SnMgCu2Se4 [#121], absolute temperature 300 K; r2SCAN; ω at 50% κph accumulation 24 cm^-1; ω at 90% κph accumulation 64 cm^-1